Computed values

## triclinic GaTe3Cl4 (P1, No. 1)
r²SCAN+rVV10 results
average volume per atom: 32.2 Å3/atom

## tetragonal Cd3Be2O5 (P-42_1m, No. 113)
r2SCAN meta-GGA results
E_form: -1.90 eV atom⁻¹

## monoclinic Y2W2O7 (C2/m, No. 12)
r²SCAN+U results
remark: the magnetic order is undecided
largest site-resolved magnetic moment: 1.46 μB
volume magnetization μ0M: 0.00 T
energy gain of the FM state over the most stable alternative spin configuration: -7 meV per magnetic atom

## trigonal NiTiMoO6 (P-31c, No. 163)
r²SCAN+U results
computed direct gap Eg^dir: 1.91 eV

## hexagonal YNiB (P6_3/mmc, No. 194), spin-unpolarized
r2SCAN meta-GGA results
theoretical density: 5.96 g/cm3
E_coh per atom: 5.38 eV atom⁻¹
electronic DOS g(EF): 0.865 per eV per atom

## K4CdAsP (P21/m)
HSE06 hybrid DFT results
computed direct gap Eg^dir: 1.35 eV
computed band gap with SOC: 1.34 eV

## KMn2AsTe (I4mm)
r²SCAN+rVV10 results
largest site-resolved magnetic moment: 4.02 μB
volume magnetization μ0M: 0.00 T
energy gain of the FM state over the most stable alternative spin configuration: -402 meV per magnetic atom

## monoclinic Ca3Mn2Si4O14 (C2/c, No. 15)
r²SCAN+U results
remark: not an altermagnet
spin polarisation of the current along its most favourable direction: 0.00 %
largest altermagnetic band splitting: 0.00 eV
avg. altermagnetic splitting ΔE_avg: 0.000 eV

## CrB-type YGe (Cmcm, No. 63)
r2SCAN meta-GGA results
E_form: -0.98 eV atom⁻¹

## rhombohedral magnesium zirconate (R3c, No. 161)
r²SCAN+U results
net magnetization: 0.00 μB/atom

## CoPdCu6 (Fm-3m), (100) surface
r2SCAN meta-GGA results
surface energy γ: 1.74 J/m2

## orthorhombic antimony trisulfide (Pnma, No. 62), light: 638, lifetime: 1, gap: HSE06, bands: semilocal
a photovoltaic cell's simulation (drift-diffusion, with HSE06's gap and AMSET on r²SCAN's bands) results
laser power converter efficiency at a wavelength of 638 nm: 48.2 %
open-circuit photovoltage under laser excitation at 638 nm: 1.17 V
Jsc/Pin (638 nm laser): 508 mA/W
fill factor under 638 nm laser illumination: 82 %

## cubic NbFe2 (Fd-3m, No. 227), (210) face
r²SCAN+rVV10 results
surface energy γ: 3.10 J/m2

## tetragonal Mn6AlGe (P4/mmm, No. 123)
r2SCAN meta-GGA results
r2SCAN saturation magnetization μ_0M_s: 0.34 T

## rhombohedral La5Ir3 (R-3m, No. 166)
r2SCAN meta-GGA results
remark: the magnetic order is undecided
net magnetization: 0.08 μB/atom

## rutile-type calcium chloride
diffusion Monte Carlo on cohesion (with LDA's fixed nodes, against r²SCAN) results
cohesive energy correction ΔE_coh from diffusion quantum Monte Carlo: 0.02 eV atom⁻¹

## monoclinic Ag2TiSnO6 (P2/m, No. 10)
r²SCAN+rVV10 results
theoretical density: 6.44 g/cm3
ΔE vs. competing phases: 26 meV/atom
E_coh per atom: 4.83 eV atom⁻¹
electronic DOS g(EF): 0.21 per eV per atom

## monoclinic AgBiO2 (P2_1/m, No. 11)
HSE06 hybrid DFT results
computed energy band gap: 2.21 eV

## CdZnSb4 (F222), no spin
r²SCAN+rVV10 results
E_form: -0.01 eV atom⁻¹

## monoclinic LaCoThS5 (Cc, No. 9)
r²SCAN+rVV10 results
theoretical density: 5.69 g/cm3
E_coh per atom: 5.58 eV atom⁻¹

## monoclinic palladium monocarbide (P2_1/m, No. 11)
r²SCAN+rVV10 results
average volume per atom: 11.9 Å3/atom

## cubic Nb3CrGaN (P2_13, No. 198), double counting: fixed, bands: r2scan, kelvin: 600
r²SCAN+DMFT at 600 K with a fixed double counting results
magnetic-ion share of the DMFT DOS at the gap edge where that share is smaller (0 if gapless or if a wide band sets the gap): 0.00 %

## spinel nickel cobalt sulfide
r2SCAN meta-GGA results
α²F-weighted log-average phonon energy from r2SCAN: 25.3 meV
r2SCAN-calculated λ × mean-squared phonon energy: 324 meV²

## FeGe2 (I4/mcm), (112) surface
r2SCAN meta-GGA results
vacuum work function: 4.33 eV

## orthorhombic Y4ZrSi (Pbcm, No. 57)
r2SCAN meta-GGA results
remark: the magnetic order is undecided
largest site-resolved magnetic moment: 0.42 μB
volume magnetization μ0M: 0.13 T
absolute spin polarisation at the Fermi level: 1 %
energy gain of the FM state over the most stable alternative spin configuration: 2 meV per magnetic atom

## orthorhombic MgSc2TaS6 (Imma, No. 74)
r²SCAN+rVV10 results
net magnetization: 0.00 μB/atom

## Co3ZnGa3 (P63/mmc)
r2SCAN meta-GGA results
average volume per atom: 12.9 Å3/atom

## triclinic SrRu2SiBi2 (P1, No. 1)
r2SCAN meta-GGA results
E_form: -0.49 eV atom⁻¹

## tetragonal Fr2HgO2 (I4/mmm, No. 139)
HSE06 hybrid DFT results
computed direct gap Eg^dir: 3.24 eV
computed band gap with SOC: 3.08 eV

## cubic SrNb2 (Fd-3m, No. 227)
r2SCAN meta-GGA results
largest site-resolved magnetic moment: 0.77 μB
volume magnetization μ0M: 0.00 T
absolute spin polarisation at the Fermi level: 0.00 %
energy gain of the FM state over the most stable alternative spin configuration: -9 meV per magnetic atom

## triclinic HfMo3O6 (P-1, No. 2), spin-unpolarized
r2SCAN meta-GGA results
average volume per atom: 13.2 Å3/atom

## triclinic LaMg2AsS5 (P-1, No. 2)
r²SCAN+rVV10 results
E_form: -1.47 eV atom⁻¹